First-principles data

## organosilicate glass (SiCOH) with CH2 as a quarter of its bridges (modelled as Si32C16O48H32), one H2O molecule, at one cell's lowest site, centred 2.35 Å from the nearest atom of the undisturbed glass, closest contact H to O 2.20 Å, at rest
r²SCAN+rVV10 results
remark: the glass is a bond-switching model
harmonic vibrational frequency of the guest's highest mode with the glass atoms frozen: 3820 1/cm
2nd highest harmonic frequency of the guest (host atoms fixed): 3730 1/cm
3rd highest harmonic frequency of the guest (host atoms fixed): 1620 1/cm
ω_harm of the guest (4th highest mode, fixed host): 420 1/cm
ω_harm of the guest (5th highest mode, fixed host): 330 1/cm
ω_harm of the guest (6th highest mode, fixed host): 180 1/cm

## organosilica glass (SiCOH) with Si:CH3 = 3:1 (model composition Si30C10O55H30), one CO molecule, at rest in the lowest-energy site of one cell, centered 3.27 Å from the nearest atom of the pristine glass, shortest contact O–H 2.89 Å
r²SCAN+rVV10 results
remark: the glass is a bond-switching model; a lower site may be missing
harmonic vibrational frequency of the guest's highest mode with the glass atoms frozen: 2190 1/cm
2nd highest harmonic frequency of the guest (host atoms fixed): 90 1/cm
3rd highest harmonic frequency of the guest (host atoms fixed): 80 1/cm
ω_harm of the guest (4th highest mode, fixed host): 50 1/cm
ω_harm of the guest (5th highest mode, fixed host): 40 1/cm